Li3SO4Cl (#129), ion: Li, by: vacancy, directions: 1 by r²SCAN (on a learned potential's structures, which DFT didn't relax again where its forces were small, with any size correction from that potential's own relaxations) → lithium vacancy migration energy 0.14 eV